Calculations on an isolated Ti adatom on Au(111) under 1.5% biaxial tensile strain with transition-state theory on RPBE with r2SCAN+rVV10's prefactor (remark: not checked against measurements; the prefactor is assumed, and may be tenfold off; only a scale, as the barrier is under 3 kT) yield a site-exchange rate per path with a top-layer atom, 25 °C of 1.9e+11 s⁻¹, a site-exchange rate per path with a top-layer atom, 100 °C of 3.4e+11 s⁻¹, a site-exchange rate per path with a top-layer atom, 250 °C of 6.6e+11 s⁻¹ and a site-exchange rate per path with a top-layer atom, 400 °C of 9.6e+11 s⁻¹.